We ran r2SCAN+rVV10 on the reaction Ga-O + H2S → Ga-SH + H-O of one molecule with one Ga-O bond in amorphous phase of Ga2O3 (product structure, from one representative bond of length 2.01 Å between the attacked Ga (bound to 6 O) and the departing O (bound to 3 Ga, at 107° and 131° to the bond)) (remark: a learned potential made the glass; other bonds change too) and found that its interatomic distance from the attacked Ga center to the leaving-group O is 3.54 Å, its Ga···S separation of the attacked centre and the guest molecule's S is 2.28 Å, its distance of the transferred hydrogen atom from the molecule's sulfur atom is 2.67 Å and its distance between the leaving-group oxygen and the transferring hydrogen is 0.97 Å.